rutile germanium(IV) oxide [P42/mnm], missing oxygen atom, net magnetization 1 μB (q = +1), 0 μB (q = 0) / HSE06 (remark: one charge is never the lowest (negative U); such values missed their lab check) / emission FWHM at 0 K for hole capture in charge state 0: 0.62 eV
gas-phase dissociative ionization e⁻ + LaH(iPr)2 → La(iPr)2⁺ + H + 2 e⁻ / PBE0-D3(BJ)//ωB97X-D3(BJ) (remark: not checked against measurements) / thermochemical threshold Eth(0 K): 7.20 eV
zinc blende boron nitride, magnesium-carbon pair (Mg(B)–C(B)), -1 charge state, S = 1/2, symmetry close to C1 / PBEsol on HSE06 geometries (remark: this charge is never the stable one) / summed spin population Σρ(B): 0.24 electrons / summed spin population Σρ(C): 0.45 electrons / summed spin population Σρ(Mg): 0.01 electrons / summed spin population Σρ(N): 0.30 electrons
AlIr [Pm-3m], bound I–vacancy pair, with the vacancy on the Al site,, 8 Ir and 6 Al around the iodine atom / r²SCAN (remark: the real crystal is probably full of vacancies, unlike this ideal one) / Bader charge on I: 0.30 e / QTAIM atomic basin volume of I: 16.5 Å3